First-principles data

Pb4S3Se (Pmmn) was studied in PBEsol (remark: without LO-TO splitting), where its highest-frequency Γ mode without LO–TO splitting equals 227 cm⁻¹.
In the lab, unstrained InSe (γ (3R), R3m) shows a highest zone-centre phonon of 225 cm⁻¹ (single crystal, A1 nonpolar mode, Raman scattering). Within optB88-vdW, rocksalt InSe (+2.25% biaxial strain in the (001) plane, other dimensions held) (remark: without LO-TO splitting) is found to have a highest-frequency Γ mode without LO–TO splitting of 96 cm⁻¹.
B2 RhIn was studied in HISS (remark: without LO-TO splitting), where its highest-frequency Γ mode without LO–TO splitting equals 180 cm⁻¹.
Within r²SCAN, Hg$_2$Zn$_3$S$_2$Te$_3$ (Imm2) (+1% uniaxial strain along [100]) (remark: without LO-TO splitting) is found to have a highest-frequency Γ mode without LO–TO splitting of 268 cm⁻¹.